Zr3InN2 [#194] was studied in r²SCAN, where its magnetization M equals 0.00 μB per atom.
SrZn2O3 [Cmc21] was studied in HSEsol, where its magnetization M equals 0.00 μB per atom.
Within r2SCANh, LaAsTe [#62] is found to have a magnetization M of 0.00 μB per atom.
Within r2SCAN+U+rVV10, O'3-sodium nickel oxide is found to have a magnetization M of 0.00 μB per atom.
Ag4K2S3 [#12] was studied in r2SCAN+rVV10, where its magnetization M equals 0.00 μB per atom.
Within r2SCAN+rVV10, TiMg2N2 [#164] is found to have a magnetization M of 0.00 μB per atom.
Nb12Li11O36 [#1] was studied in r²SCAN (remark: the magnetic order is undecided), where its magnetization M equals 0.02 μB per atom.
Sn15Mg16AsO48 [#146] was studied in r2SCANh (remark: the magnetic order is undecided), where its magnetization M equals 0.01 μB per atom.
Within r²SCAN, Y2SeS [#160] is found to have a magnetization M of 0.00 μB per atom.
Within HSE06, Al8CuAg7O16 [#187] is found to have a magnetization M of 0.00 μB per atom.
Within r²SCAN, Cu13Ge2 [#2] is found to have a magnetization M of 0.00 μB per atom.
Within r2SCAN+U, MoNbSr2O6 [#12] is found to have a magnetization M of 0.00 μB per atom.